First-principles data

- (111)-oriented Ir₃Nb surface (space group Pm3̄m), 6.8 Å thick layer: PW91 electronic DOS in a window of about ±0.2 eV centered on the Fermi energy 0.839 states/eV per atom
- (112̄0)-oriented theta-TaN surface, 10.2 Å thick layer: PBEsol electronic DOS in a window of about ±0.2 eV centered on the Fermi energy 0.421 states/eV per atom
- (101)-oriented NiCoSi₄ surface (space group P4/mmm), 6.2 Å thick layer: PBE (remark: doubtful) electronic DOS in a window of about ±0.2 eV centered on the Fermi energy 0.226 states/eV per atom
- Ni₃Pt, (111)-oriented slab, t ≈ 8 Å, outermost Pt atoms replaced with Fe: PBEsol electronic DOS in a window of about ±0.2 eV centered on the Fermi energy 1.425 states/eV per atom, spin polarisation in the vicinity of the Fermi level -76.61 %, largest local spin magnetic moment μ_spin 3.070 μ_B